Simulation summary

According to r²SCAN+rVV10, the bixbyite-structured In2O3(110)–TiN(001) interface has a spacing of 1.91 Å.
At the r²SCAN+rVV10 level, the LaScO3(100)–Mo(110) interface shows a spacing of 1.65 Å.
At the r²SCAN+rVV10 level, Pt(001) on YF3(010) (β-YF3 structure) shows a spacing of 2.44 Å.
According to r²SCAN+rVV10, the BeO(11−20)–Ni(001) interface has a spacing of 2.03 Å.
According to r²SCAN+rVV10, the CaF2(111)–Au(111) interface has a spacing of 2.73 Å.
According to r²SCAN+rVV10, the Y2SiO5(001)–Pt(111) interface has a spacing of 2.20 Å.
According to r²SCAN+rVV10, the baddeleyite-structured HfO2(−111)–Re(0001) interface has a spacing of 1.43 Å.
According to r²SCAN+rVV10, the rock salt-structured TaN(001)–Cu(111) interface has a spacing of 2.29 Å.
According to r²SCAN+rVV10, Ru(0001) on CaO(001) (rock salt structure) has a spacing of 2.57 Å.
According to r²SCAN+rVV10, the BaSO4(001)–Ni(001) interface has a spacing of 2.10 Å.
At the r²SCAN+rVV10 level, the YF3(001)–V(110) interface shows a spacing of 1.98 Å.
According to r²SCAN+rVV10, the Zr-terminated CaZrO3(010)–Ag(001) interface has a spacing of 2.21 Å.
According to r²SCAN+rVV10, Pb(001) on In2O3(110) (bixbyite structure) has a spacing of 2.26 Å.
According to r²SCAN+rVV10, Sn(100) on SnO2(110) (rutile structure) has a spacing of 2.03 Å.
According to r²SCAN+rVV10, Au(111) on YVO4(110) (zircon structure) has a spacing of 2.52 Å.
According to r²SCAN+rVV10, Sn(100) on Y2SiO5(001) (X2 oxyorthosilicate structure) has a spacing of 2.40 Å.
According to r²SCAN+rVV10, the baddeleyite-structured HfO2(−111)–Sb(0001) interface has a spacing of 2.04 Å.
According to r²SCAN+rVV10, the BaO-terminated BaZrO3(001)–CoAl(110) interface has a spacing of 2.71 Å.
At the r²SCAN+rVV10 level, the SrHfO3(001)–La(111) interface shows a spacing of 1.65 Å.
According to r²SCAN+rVV10, the Zr-terminated CaZrO3(010)–Rh(001) interface has a spacing of 2.04 Å.
At the r²SCAN+rVV10 level, the Y2SiO5(−111)–Ni(001) interface shows a spacing of 1.71 Å.
At the r²SCAN+rVV10 level, the LiGaO2(100)–W(110) interface shows a spacing of 2.03 Å.
According to r²SCAN+rVV10, the ZnO(10−10)–Sn(100) interface has a spacing of 2.24 Å.
According to r²SCAN+rVV10, the tetragonal zirconia-structured ZrO2(101)–Fe(110) interface has a spacing of 1.51 Å.